Computed values

At the r2SCAN meta-GGA level, Ge at the Σ9 (221)[1-10] symmetric tilt grain boundary in fcc Rh (one solute atom per 0.87 nm²) (remark: not checked against measurements; the host has moments that may be an artifact) shows a surface segregation energy from a substitutional site in bulk Rh, solute at its most stable site on either fracture surface (negative if bound) of -1.41 eV.